Calculated properties

| formula | case | functional | remark | result |
|---|---|---|---|---|
| an adlayer of atomic C on Al-terminated γ-TiAl(110) | 1.37 nm² cell | rev-vdW-DF2 | the surface itself rearranges; lies above a mixture of thinner and denser layers in rev-vdW-DF2 | Φ at 4.4 adsorbates per nm² 4.20 eV; mean Bader partial charge summed over each adsorbate, at 4.4 adsorbates per square nanometer -2.37 e; Φ at 6.6 adsorbates per nm² 4.25 eV; mean Bader partial charge summed over each adsorbate, at 6.6 adsorbates per square nanometer -2.42 e |
| H<sub>3</sub>O⁺-mediated Si–C bond hydrolysis in Si(OSiH<sub>3</sub>)<sub>3</sub>–CH<sub>3</sub> (low-k SiCOH cluster model) in aqueous solution | direct reaction in 1 M etchant without forming an adduct, 3 extra explicit solvent waters | ωB97M-V/C-PCM//B3LYP-D4 | this method missed its lab check; probably too high, as the hydronium must stay beside the bond | free energy of the pre-reaction complex with respect to the isolated reactants at 25 °C 46.4 kJ mol⁻¹; Gibbs energy of the transition state relative to the separated reactants (Si-O forms, Si-C breaks and 3 H transfers, 25 °C) 197.9 kJ/mol; product-complex free energy at 25 °C, referenced to the free reactants -35.3 kJ mol⁻¹ |